DFT results

gaseous SiHMe(OEt), name: ethoxohydrido(methyl)silicon; binary-encounter-Bethe (BEB) theory on Hartree-Fock orbitals with an ωB97M-V threshold (remark: not checked against measurements); Maxwellian electron-impact ionization rate coefficient at Te = 2 eV 5.4e-16 m³/s; Maxwellian electron-impact ionization rate coefficient at Te = 3 eV 3.2e-15 m³/s; Maxwellian electron-impact ionization rate coefficient at Te = 5 eV 1.8e-14 m³/s; Maxwellian electron-impact ionization rate coefficient at Te = 10 eV 9e-14 m³/s
gaseous SeCl(NMe2), name: chloro(dimethylamido)selenium; binary-encounter-Bethe (BEB) theory on Hartree-Fock orbitals with an ωB97M-V threshold (remark: not checked against measurements); Maxwellian electron-impact ionization rate coefficient at Te = 2 eV 4.8e-16 m³/s; Maxwellian electron-impact ionization rate coefficient at Te = 3 eV 3.5e-15 m³/s; Maxwellian electron-impact ionization rate coefficient at Te = 5 eV 2.1e-14 m³/s; Maxwellian electron-impact ionization rate coefficient at Te = 10 eV 1e-13 m³/s
gaseous MoClI, name: chloroiodomolybdenum; binary-encounter-Bethe (BEB) theory on Hartree-Fock orbitals with an ωB97M-V threshold (remark: not checked against measurements; Hartree-Fock's electronic state may differ from DFT's); Maxwellian electron-impact ionization rate coefficient at Te = 2 eV 5.8e-16 m³/s; Maxwellian electron-impact ionization rate coefficient at Te = 3 eV 4.3e-15 m³/s; Maxwellian electron-impact ionization rate coefficient at Te = 5 eV 2.5e-14 m³/s; Maxwellian electron-impact ionization rate coefficient at Te = 10 eV 1.1e-13 m³/s
gaseous CoCp(CO)2, name: dicarbonyl(cyclopentadienyl)cobalt; binary-encounter-Bethe (BEB) theory on Hartree-Fock orbitals with an ωB97M-V threshold (remark: not checked against measurements; its ionization threshold is unsure; Hartree-Fock's electronic state may differ from DFT's); Maxwellian electron-impact ionization rate coefficient at Te = 2 eV 6.7e-16 m³/s; Maxwellian electron-impact ionization rate coefficient at Te = 3 eV 3.9e-15 m³/s; Maxwellian electron-impact ionization rate coefficient at Te = 5 eV 2.1e-14 m³/s; Maxwellian electron-impact ionization rate coefficient at Te = 10 eV 1.1e-13 m³/s
gaseous HfEtCl, name: chloro(ethyl)hafnium; binary-encounter-Bethe (BEB) theory on Hartree-Fock orbitals with an ωB97M-V threshold (remark: not checked against measurements; Hartree-Fock's electronic state may differ from DFT's; the spin-orbit correction may lower a closed shell slightly too much); Maxwellian electron-impact ionization rate coefficient at Te = 2 eV 1.2e-15 m³/s; Maxwellian electron-impact ionization rate coefficient at Te = 3 eV 6.3e-15 m³/s; Maxwellian electron-impact ionization rate coefficient at Te = 5 eV 2.9e-14 m³/s; Maxwellian electron-impact ionization rate coefficient at Te = 10 eV 1.2e-13 m³/s
gaseous SiH(OMe), name: hydrido(methoxo)silicon; binary-encounter-Bethe (BEB) theory on Hartree-Fock orbitals with an ωB97M-V threshold (remark: not checked against measurements); Maxwellian electron-impact ionization rate coefficient at Te = 2 eV 3.7e-16 m³/s; Maxwellian electron-impact ionization rate coefficient at Te = 3 eV 2.4e-15 m³/s; Maxwellian electron-impact ionization rate coefficient at Te = 5 eV 1.3e-14 m³/s; Maxwellian electron-impact ionization rate coefficient at Te = 10 eV 6e-14 m³/s
gaseous MeNO2, name: nitromethane; binary-encounter-Bethe (BEB) theory on Hartree-Fock orbitals with an ωB97M-V threshold (remark: not checked against measurements); Maxwellian electron-impact ionization rate coefficient at Te = 2 eV 4.9e-17 m³/s; Maxwellian electron-impact ionization rate coefficient at Te = 3 eV 5.5e-16 m³/s; Maxwellian electron-impact ionization rate coefficient at Te = 5 eV 4.8e-15 m³/s; Maxwellian electron-impact ionization rate coefficient at Te = 10 eV 3.2e-14 m³/s
gaseous Zn(SiCl3)Cl, name: chloro(trichlorosilyl)zinc; binary-encounter-Bethe (BEB) theory on Hartree-Fock orbitals with an ωB97M-V threshold (remark: not checked against measurements); Maxwellian electron-impact ionization rate coefficient at Te = 2 eV 2.5e-16 m³/s; Maxwellian electron-impact ionization rate coefficient at Te = 3 eV 2.6e-15 m³/s; Maxwellian electron-impact ionization rate coefficient at Te = 5 eV 2e-14 m³/s; Maxwellian electron-impact ionization rate coefficient at Te = 10 eV 1.1e-13 m³/s
gaseous AuS, name: gold monosulfide; binary-encounter-Bethe (BEB) theory on Hartree-Fock orbitals with an ωB97M-V threshold (remark: not checked against measurements; Hartree-Fock's electronic state may differ from DFT's); Maxwellian electron-impact ionization rate coefficient at Te = 2 eV 4.2e-16 m³/s; Maxwellian electron-impact ionization rate coefficient at Te = 3 eV 3e-15 m³/s; Maxwellian electron-impact ionization rate coefficient at Te = 5 eV 1.7e-14 m³/s; Maxwellian electron-impact ionization rate coefficient at Te = 10 eV 7.6e-14 m³/s
gaseous WO2Cl, name: chlorodioxotungsten; binary-encounter-Bethe (BEB) theory on Hartree-Fock orbitals with an ωB97M-V threshold (remark: not checked against measurements; Hartree-Fock's electronic state may differ from DFT's); Maxwellian electron-impact ionization rate coefficient at Te = 2 eV 9.7e-17 m³/s; Maxwellian electron-impact ionization rate coefficient at Te = 3 eV 1e-15 m³/s; Maxwellian electron-impact ionization rate coefficient at Te = 5 eV 8.5e-15 m³/s; Maxwellian electron-impact ionization rate coefficient at Te = 10 eV 5.2e-14 m³/s
gaseous SiMe(NH2), name: amido(methyl)silicon; binary-encounter-Bethe (BEB) theory on Hartree-Fock orbitals with an ωB97M-V threshold (remark: not checked against measurements); Maxwellian electron-impact ionization rate coefficient at Te = 2 eV 5.5e-16 m³/s; Maxwellian electron-impact ionization rate coefficient at Te = 3 eV 3.3e-15 m³/s; Maxwellian electron-impact ionization rate coefficient at Te = 5 eV 1.7e-14 m³/s; Maxwellian electron-impact ionization rate coefficient at Te = 10 eV 7.4e-14 m³/s
gaseous S2, name: disulfur; binary-encounter-Bethe (BEB) theory on Hartree-Fock orbitals with an ωB97M-V threshold (remark: not checked against measurements); Maxwellian electron-impact ionization rate coefficient at Te = 2 eV 2.9e-16 m³/s; Maxwellian electron-impact ionization rate coefficient at Te = 3 eV 2.1e-15 m³/s; Maxwellian electron-impact ionization rate coefficient at Te = 5 eV 1.2e-14 m³/s; Maxwellian electron-impact ionization rate coefficient at Te = 10 eV 5.8e-14 m³/s
gaseous Si(NH2)(NMe2)3, name: aminotris(dimethylamino)silane; binary-encounter-Bethe (BEB) theory on Hartree-Fock orbitals with an ωB97M-V threshold (remark: not checked against measurements); Maxwellian electron-impact ionization rate coefficient at Te = 2 eV 8.3e-16 m³/s; Maxwellian electron-impact ionization rate coefficient at Te = 3 eV 5.8e-15 m³/s; Maxwellian electron-impact ionization rate coefficient at Te = 5 eV 3.6e-14 m³/s; Maxwellian electron-impact ionization rate coefficient at Te = 10 eV 1.9e-13 m³/s
gaseous InH3(AsH3), name: (arsine)trihydridoindium; binary-encounter-Bethe (BEB) theory on Hartree-Fock orbitals with an ωB97M-V threshold (remark: not checked against measurements); Maxwellian electron-impact ionization rate coefficient at Te = 2 eV 4.2e-16 m³/s; Maxwellian electron-impact ionization rate coefficient at Te = 3 eV 3.1e-15 m³/s; Maxwellian electron-impact ionization rate coefficient at Te = 5 eV 1.8e-14 m³/s; Maxwellian electron-impact ionization rate coefficient at Te = 10 eV 8.5e-14 m³/s
gaseous AuI2, name: gold diiodide; binary-encounter-Bethe (BEB) theory on Hartree-Fock orbitals with an ωB97M-V threshold (remark: not checked against measurements; Hartree-Fock's electronic state may differ from DFT's); Maxwellian electron-impact ionization rate coefficient at Te = 2 eV 6.6e-16 m³/s; Maxwellian electron-impact ionization rate coefficient at Te = 3 eV 4.8e-15 m³/s; Maxwellian electron-impact ionization rate coefficient at Te = 5 eV 2.8e-14 m³/s; Maxwellian electron-impact ionization rate coefficient at Te = 10 eV 1.2e-13 m³/s
gaseous CoCl2(OMe2), name: dichloro(dimethyl ether)cobalt; binary-encounter-Bethe (BEB) theory on Hartree-Fock orbitals with an ωB97M-V threshold (remark: not checked against measurements; Hartree-Fock's electronic state may differ from DFT's); Maxwellian electron-impact ionization rate coefficient at Te = 2 eV 3.2e-16 m³/s; Maxwellian electron-impact ionization rate coefficient at Te = 3 eV 2.8e-15 m³/s; Maxwellian electron-impact ionization rate coefficient at Te = 5 eV 1.9e-14 m³/s; Maxwellian electron-impact ionization rate coefficient at Te = 10 eV 1e-13 m³/s
gaseous ZrCl3(NCO), name: trichloro(isocyanato)zirconium; binary-encounter-Bethe (BEB) theory on Hartree-Fock orbitals with an ωB97M-V threshold (remark: not checked against measurements; Hartree-Fock's electronic state may differ from DFT's); Maxwellian electron-impact ionization rate coefficient at Te = 2 eV 1.8e-16 m³/s; Maxwellian electron-impact ionization rate coefficient at Te = 3 eV 2e-15 m³/s; Maxwellian electron-impact ionization rate coefficient at Te = 5 eV 1.6e-14 m³/s; Maxwellian electron-impact ionization rate coefficient at Te = 10 eV 9.9e-14 m³/s
gaseous NBr2, name: nitrogen dibromide; binary-encounter-Bethe (BEB) theory on Hartree-Fock orbitals with an ωB97M-V threshold (remark: not checked against measurements); Maxwellian electron-impact ionization rate coefficient at Te = 2 eV 2.7e-16 m³/s; Maxwellian electron-impact ionization rate coefficient at Te = 3 eV 2.2e-15 m³/s; Maxwellian electron-impact ionization rate coefficient at Te = 5 eV 1.4e-14 m³/s; Maxwellian electron-impact ionization rate coefficient at Te = 10 eV 7e-14 m³/s
gaseous LaCl2(OiPr), name: dichloro(isopropoxo)lanthanum; binary-encounter-Bethe (BEB) theory on Hartree-Fock orbitals with an ωB97M-V threshold (remark: not checked against measurements; Hartree-Fock's electronic state may differ from DFT's); Maxwellian electron-impact ionization rate coefficient at Te = 2 eV 3.9e-16 m³/s; Maxwellian electron-impact ionization rate coefficient at Te = 3 eV 3.6e-15 m³/s; Maxwellian electron-impact ionization rate coefficient at Te = 5 eV 2.6e-14 m³/s; Maxwellian electron-impact ionization rate coefficient at Te = 10 eV 1.4e-13 m³/s
gaseous C6F14, name: perfluorohexane; binary-encounter-Bethe (BEB) theory on Hartree-Fock orbitals with an ωB97M-V threshold (remark: not checked against measurements; its ionization threshold is unsure); Maxwellian electron-impact ionization rate coefficient at Te = 2 eV 2.2e-17 m³/s; Maxwellian electron-impact ionization rate coefficient at Te = 3 eV 3.8e-16 m³/s; Maxwellian electron-impact ionization rate coefficient at Te = 5 eV 5.5e-15 m³/s; Maxwellian electron-impact ionization rate coefficient at Te = 10 eV 5.8e-14 m³/s
gaseous AlEt, name: ethylaluminium; binary-encounter-Bethe (BEB) theory on Hartree-Fock orbitals with an ωB97M-V threshold (remark: not checked against measurements); Maxwellian electron-impact ionization rate coefficient at Te = 2 eV 1e-15 m³/s; Maxwellian electron-impact ionization rate coefficient at Te = 3 eV 5.2e-15 m³/s; Maxwellian electron-impact ionization rate coefficient at Te = 5 eV 2.3e-14 m³/s; Maxwellian electron-impact ionization rate coefficient at Te = 10 eV 8.9e-14 m³/s
gaseous TiCl2(OH)2, name: dichlorodihydroxotitanium; binary-encounter-Bethe (BEB) theory on Hartree-Fock orbitals with an ωB97M-V threshold (remark: not checked against measurements; Hartree-Fock's electronic state may differ from DFT's); Maxwellian electron-impact ionization rate coefficient at Te = 2 eV 1.4e-16 m³/s; Maxwellian electron-impact ionization rate coefficient at Te = 3 eV 1.6e-15 m³/s; Maxwellian electron-impact ionization rate coefficient at Te = 5 eV 1.3e-14 m³/s; Maxwellian electron-impact ionization rate coefficient at Te = 10 eV 7.6e-14 m³/s
gaseous PCl3, name: phosphorus trichloride; binary-encounter-Bethe (BEB) theory on Hartree-Fock orbitals with an ωB97M-V threshold (remark: not checked against measurements); Maxwellian electron-impact ionization rate coefficient at Te = 2 eV 2e-16 m³/s; Maxwellian electron-impact ionization rate coefficient at Te = 3 eV 1.9e-15 m³/s; Maxwellian electron-impact ionization rate coefficient at Te = 5 eV 1.4e-14 m³/s; Maxwellian electron-impact ionization rate coefficient at Te = 10 eV 8.1e-14 m³/s
gaseous LuI, name: lutetium monoiodide; binary-encounter-Bethe (BEB) theory on Hartree-Fock orbitals with an ωB97M-V threshold (remark: not checked against measurements; Hartree-Fock's electronic state may differ from DFT's); Maxwellian electron-impact ionization rate coefficient at Te = 2 eV 1.5e-15 m³/s; Maxwellian electron-impact ionization rate coefficient at Te = 3 eV 7.6e-15 m³/s; Maxwellian electron-impact ionization rate coefficient at Te = 5 eV 3.2e-14 m³/s; Maxwellian electron-impact ionization rate coefficient at Te = 10 eV 1.1e-13 m³/s
gaseous CuF(NH2), name: amidofluorocopper; binary-encounter-Bethe (BEB) theory on Hartree-Fock orbitals with an ωB97M-V threshold (remark: not checked against measurements; Hartree-Fock's electronic state may differ from DFT's); Maxwellian electron-impact ionization rate coefficient at Te = 2 eV 5.4e-17 m³/s; Maxwellian electron-impact ionization rate coefficient at Te = 3 eV 5.6e-16 m³/s; Maxwellian electron-impact ionization rate coefficient at Te = 5 eV 4.6e-15 m³/s; Maxwellian electron-impact ionization rate coefficient at Te = 10 eV 2.9e-14 m³/s
gaseous HfClBr3, name: tribromochlorohafnium; binary-encounter-Bethe (BEB) theory on Hartree-Fock orbitals with an ωB97M-V threshold (remark: not checked against measurements; Hartree-Fock's electronic state may differ from DFT's); Maxwellian electron-impact ionization rate coefficient at Te = 2 eV 3.2e-16 m³/s; Maxwellian electron-impact ionization rate coefficient at Te = 3 eV 3.3e-15 m³/s; Maxwellian electron-impact ionization rate coefficient at Te = 5 eV 2.4e-14 m³/s; Maxwellian electron-impact ionization rate coefficient at Te = 10 eV 1.3e-13 m³/s
gaseous Fe(OH)2, name: dihydroxoiron; binary-encounter-Bethe (BEB) theory on Hartree-Fock orbitals with an ωB97M-V threshold (remark: not checked against measurements; Hartree-Fock's electronic state may differ from DFT's); Maxwellian electron-impact ionization rate coefficient at Te = 2 eV 1.4e-16 m³/s; Maxwellian electron-impact ionization rate coefficient at Te = 3 eV 1.1e-15 m³/s; Maxwellian electron-impact ionization rate coefficient at Te = 5 eV 7.6e-15 m³/s; Maxwellian electron-impact ionization rate coefficient at Te = 10 eV 4.2e-14 m³/s
gaseous SiMe, name: methylsilicon; binary-encounter-Bethe (BEB) theory on Hartree-Fock orbitals with an ωB97M-V threshold (remark: not checked against measurements); Maxwellian electron-impact ionization rate coefficient at Te = 2 eV 1e-15 m³/s; Maxwellian electron-impact ionization rate coefficient at Te = 3 eV 4.7e-15 m³/s; Maxwellian electron-impact ionization rate coefficient at Te = 5 eV 1.9e-14 m³/s; Maxwellian electron-impact ionization rate coefficient at Te = 10 eV 7.2e-14 m³/s
gaseous Ti(CH2SiMe3)Cl3, name: trichloro(trimethylsilylmethyl)titanium; binary-encounter-Bethe (BEB) theory on Hartree-Fock orbitals with an ωB97M-V threshold (remark: not checked against measurements; Hartree-Fock's electronic state may differ from DFT's); Maxwellian electron-impact ionization rate coefficient at Te = 2 eV 3.5e-16 m³/s; Maxwellian electron-impact ionization rate coefficient at Te = 3 eV 3.6e-15 m³/s; Maxwellian electron-impact ionization rate coefficient at Te = 5 eV 2.9e-14 m³/s; Maxwellian electron-impact ionization rate coefficient at Te = 10 eV 1.7e-13 m³/s
gaseous MoO2Cl(OH), name: chloro(hydroxo)dioxomolybdenum; binary-encounter-Bethe (BEB) theory on Hartree-Fock orbitals with an ωB97M-V threshold (remark: not checked against measurements; Hartree-Fock's electronic state may differ from DFT's); Maxwellian electron-impact ionization rate coefficient at Te = 2 eV 9.9e-17 m³/s; Maxwellian electron-impact ionization rate coefficient at Te = 3 eV 1.1e-15 m³/s; Maxwellian electron-impact ionization rate coefficient at Te = 5 eV 9.3e-15 m³/s; Maxwellian electron-impact ionization rate coefficient at Te = 10 eV 5.9e-14 m³/s
gaseous Ti(CF3)(OMe)3, name: trimethoxo(trifluoromethyl)titanium; binary-encounter-Bethe (BEB) theory on Hartree-Fock orbitals with an ωB97M-V threshold (remark: not checked against measurements; Hartree-Fock's electronic state may differ from DFT's); Maxwellian electron-impact ionization rate coefficient at Te = 2 eV 1.6e-16 m³/s; Maxwellian electron-impact ionization rate coefficient at Te = 3 eV 1.7e-15 m³/s; Maxwellian electron-impact ionization rate coefficient at Te = 5 eV 1.5e-14 m³/s; Maxwellian electron-impact ionization rate coefficient at Te = 10 eV 9.7e-14 m³/s
gaseous SiCl3(OtBu), name: (tert-butoxy)trichlorosilane; binary-encounter-Bethe (BEB) theory on Hartree-Fock orbitals with an ωB97M-V threshold (remark: not checked against measurements); Maxwellian electron-impact ionization rate coefficient at Te = 2 eV 2.3e-16 m³/s; Maxwellian electron-impact ionization rate coefficient at Te = 3 eV 2.6e-15 m³/s; Maxwellian electron-impact ionization rate coefficient at Te = 5 eV 2.2e-14 m³/s; Maxwellian electron-impact ionization rate coefficient at Te = 10 eV 1.4e-13 m³/s